olivine-type Mg2GeS4 was studied in r²SCAN, where its formation energy equals -1.17 eV/atom.

Within HSE06, InSn2ON3 [R-3m, No. 166] is found to have a calculated least direct gap of 1.42 eV and a calculated band gap with spin-orbit coupling of 1.42 eV.